Task: estimate the PBEsol result for the (100) surface of GdRuSi (P4/nmm) (6.3 Å film).
Answer: calculated band-gap energy 0.0 eV

Q: What does r²SCAN give for RaAgPoF (P4/nmm)?
A: The calculated band-gap energy is 1.0 eV.